{"compound": "BGaNP", "space_group": "Pmn21", "method": "PET-OMat-S (machine-learned potential)", "formation enthalpy [eV per atom]": -0.43}
{"compound": "MnP-type nickel germanide (001) surface", "system": "film 8.8 angstroms in thickness", "method": "PBE", "electron work function [eV]": 4.48}
{"compound": "As2Ca3O8", "space_group": "R-3m", "method": "PBEsol", "theoretical density [g/cm³]": 4.043, "average nearest-neighbor distance ⟨dNN⟩ [Å]": 1.835, "a-axis lattice constant [Å]": 5.489, "unit-cell edge length c [Å]": 18.80, "average bond length from As to its 4 closest atoms [Å]": 1.706, "expt.": "As2Ca3O8 (R3c): density = 3.62 g/cm³ (293 K)"}
{"compound": "Al3AsIn2P4", "space_group": "R3m", "system": "Ge-on-In substitution (GeIn) (next to 4 P), 1 in every 8 substituted", "method": "r2SCAN", "substitution energy [eV]": 1.50}
{"compound": "BAl2P2As", "space_group": "Imm2", "system": "(100) surface, 7.3 Å film", "method": "PBE+D3(BJ)", "E_vac − E_VBM [eV]": 5.56}
{"compound": "Cu3Sn (0001) surface", "space_group": "P63/mmc", "system": "film 8.5 angstroms in thickness", "method": "LDA", "remark": "doubtful: it includes the strain energy of another functional's geometry", "surface energy per unit area [J/m^2]": 1.29}
{"compound": "InMgRuZr (110) surface", "space_group": "P4mm", "system": "film 11.6 angstroms in thickness", "method": "optB88-vdW", "electron work function [eV]": 3.82}
{"compound": "Na2Cu2TeO6", "space_group": "C2/m", "method": "PBE0+D4", "calculated width of the largest electronic gap close to EF [eV]": 4.690, "calculated highest occupied to lowest unoccupied eigenvalue gap [eV]": 4.690, "maximum atom-resolved spin moment [μB]": 0.738}
{"compound": "B20 ruthenium monosilicide", "method": "PBEsol", "V/N [A^3/atom]": 12.9}
{"compound": "SSeSn (110) surface", "space_group": "Imma", "system": "film 10.6 angstroms in thickness", "method": "HSE06@PBE", "calculated Eg^dir [eV]": 1.363}
{"compound": "Li2LuMg (110) surface", "space_group": "Fm-3m", "system": "film 7.5 angstroms in thickness", "method": "PBE", "DOS within ~0.2 eV of EF [states/eV per atom]": 1.146}
{"compound": "NbMoN2", "space_group": "P63/mmc", "method": "PBE", "remark": "without LO-TO splitting", "highest Γ-point phonon frequency [cm^-1]": 600}
{"compound": "TiVO4", "space_group": "Cmmm", "system": "(100) surface, 9.7 Å film", "method": "PBEsol", "surface energy per unit area [J/m^2]": 0.73}
{"compound": "Co2GeNi2Si", "space_group": "Pm", "system": "neutral missing Ni atom (VNi) (next to 5 Co, 3 Ge, 3 Ni and 2 Si), 24 atoms per supercell", "method": "PBE", "DOS within ~0.4 eV of EF [states/eV per atom]": 0.765, "spin polarization P close to the Fermi level [%]": -20.51, "total spin moment per cell [μB]": 3.432, "maximum atom-resolved spin moment [μB]": 0.571}
{"compound": "LiTi2O4", "space_group": "I41/amd", "system": "Na substituting for Li, 1 in 4", "method": "PBE", "DOS within ~0.4 eV of EF [states/eV per atom]": 0.357}
{"compound": "Cd2SeTe", "space_group": "P3m1", "method": "PBE", "V/N [A^3/atom]": 33.1}
{"compound": "As2B6N3P", "space_group": "P31m", "method": "GFN1-xTB (tight binding)", "bulk modulus [GPa]": 218}
{"compound": "CuSn3Zr5", "space_group": "P63/mcm", "method": "PET-OMat-S (machine-learned potential)", "V/N [A^3/atom]": 21.3}
{"compound": "GaO3Y", "space_group": "R3c", "method": "SevenNet-l3i5 (machine-learned potential)", "formation enthalpy [eV per atom]": -2.65}
{"compound": "orthorhombic palladium monogermanide", "system": "Si-on-Ge substitution (SiGe), Si doping level: 6.25%", "method": "PBE", "remark": "doubtful: differences from other cells or methods may come from unequal k-meshes, smearings or other settings", "DOS within ~0.4 eV of EF [states/eV per atom]": 0.299}
{"compound": "Pb2S3Sn", "space_group": "P-3m1", "system": "Bi-on-Pb substitution (BiPb), 1 in every 8 substituted", "method": "PBE", "substitution energy [eV]": 0.94}
{"compound": "Si3Ge", "space_group": "P-4m2", "method": "Tersoff (force field)", "maximum zone-centre vibrational frequency of the computational cell [cm^-1]": 518.0, "alloy formation energy referenced to the Fd-3m phases of silicon and germanium [meV per atom]": 5.782}
{"compound": "MgO2Zn", "space_group": "P3m1", "system": "Cu-on-Mg substitution (CuMg) (site 1 of 3), 1 in every 9 substituted", "method": "LDA", "a-axis lattice constant [Å]": 3.223, "unit-cell edge length c [Å]": 15.27, "mean distance between the dopant and its 4 nearest neighbours [Å]": 1.953, "change in average atomic volume [%]": -0.193}
{"compound": "Al5As2P3", "space_group": "I-4m2", "system": "neutral Al on the P site (AlP) (site 1 of 2), 50 atoms per supercell", "method": "HSE06", "calculated width of the largest electronic gap close to EF [eV]": 0.780, "calculated highest occupied to lowest unoccupied eigenvalue gap [eV]": 0.780, "total spin moment per cell [μB]": 2, "maximum atom-resolved spin moment [μB]": 0.171}